DFT results

At the DFT (r2SCAN) level, Pd₅ZnAl₂ in Pbam, orthorhombic shows an average QTAIM atomic volume of Pd of 17.8 Å3, an average QTAIM atomic volume of Zn of 10.8 Å3 and an average QTAIM atomic volume of Al of 6.9 Å3. According to r2SCAN+rVV10, Y₆RhTe₂ in P-62m, hexagonal has an orbital-resolved DOS at EF for Y 4d (eV⁻¹ per Y atom) of 0.93, an orbital-resolved DOS at EF for Rh 4d (eV⁻¹ per Rh atom) of 0.35, an orbital-resolved DOS at EF for Te 5s (eV⁻¹ per Te atom) of 0.009 and an orbital-resolved DOS at EF for Te 5p (eV⁻¹ per Te atom) of 0.056. At the DFT (r2SCAN) level, Sr₃Au₄Zn₂Al₂ in P-3m1, trigonal shows a hyperbolic window width of 0.00 eV and a ⟨ε2^inter⟩ (800–2500 nm) of 26. At the DFT (r2SCAN) level, La2PdAl in P4/mmm shows a formation energy of -0.6 eV per atom. According to DFT (r2SCAN), Zr₄VNi₄P₄ in I4/m, tetragonal has a ħω_p (intraband, unscreened) of 2.65 eV, a minimum unscreened plasma energy over polarizations of 2.49 eV, a lowest plasmon excitation energy of 19.72 eV, a solar absorptivity of the opaque material of 48 %, a light transmittance τv of a 10 nm layer of 30 % and a hyperbolic window width of 0.00 eV. At the DFT (r2SCAN) level, SrRh₂Si in P6₃/mmc, hexagonal shows a mean atoms-in-molecules (AIM) charge on Sr of 1.31 e, a mean atoms-in-molecules (AIM) charge on Rh of -0.95 e and a mean atoms-in-molecules (AIM) charge on Si of 0.59 e. At the r2SCAN+U+rVV10 level, Tl₂MnBr₄Cl in P4/mmm, tetragonal shows an average QTAIM atomic volume of Tl of 31.9 Å3, an average QTAIM atomic volume of Mn of 10.1 Å3, an average QTAIM atomic volume of Br of 34.8 Å3 and an average QTAIM atomic volume of Cl of 25.4 Å3. At the r2SCAN shifted to the HSE06 gap level, SrBiO₃ in C2/c, monoclinic shows a static refractive index n(0) of 2.48, an ε∞ of 6.16, an optical constant n at 589 nm of 4.33, an optical birefringence (λ → ∞) of 0.089, a Δn at 589 nm of 0.557 and an E_onset (direct absorption, α = 1/μm) of 1.95 eV. At the r2SCAN+rVV10 level, CrV₂Se₆ in C2/m, monoclinic shows a largest spin magnetic moment in an atom-centered sphere of 2.57 Bohr magnetons. According to r2SCAN+rVV10, NaAg2PuCl6 in R-3 has an Ag–Cl nearest-neighbor distance of 2.65 Å, a Pu–Cl nearest-neighbor distance of 2.72 Å and a Na–Cl nearest-neighbor distance of 2.75 Å. According to DFT (r2SCAN), RbPuO₄ in P2₁/c, monoclinic has a net magnetization of 0.0 μ_B/atom. According to r2SCAN+rVV10, La2SnSe in I41/amd has a real part of the dielectric function at 633 nm of 4.8 and an ε2 at 633 nm of 8.8. According to r2SCAN+rVV10, K₂Bi₂SnS₆ in C2/m, monoclinic has an average electron effective mass of 0.82 m_e. At the r2SCAN+rVV10 level, AgMnSnTe₃ in P2₁/m, monoclinic shows a 4d-projected electron count per Ag site in the occupied bands of 9.9, an Ag 4d-band center vs. EF (occupied states) of -4.47 eV, a 3d-projected electron count per Mn site in the occupied bands of 5.4, a Mn 3d-band center vs. EF (occupied states) of -3.49 eV, a 5s-projected electron count per Sn site in the occupied bands of 1.9 and a Sn 5s-band center vs. EF (occupied states) of -6.26 eV. According to r2SCAN+rVV10 shifted to the HSE06 gap, Cu₂CrS₄ in P-42m, tetragonal has an ordinary refractive index at 589 nm of 4.27 and a c-axis refractive index at 589 nm of 3.13. According to DFT (r2SCAN), ScMgAl in P6₃/mmc, hexagonal has a real part of the dielectric function at 633 nm of -1.9 and an ε2 at 633 nm of 14.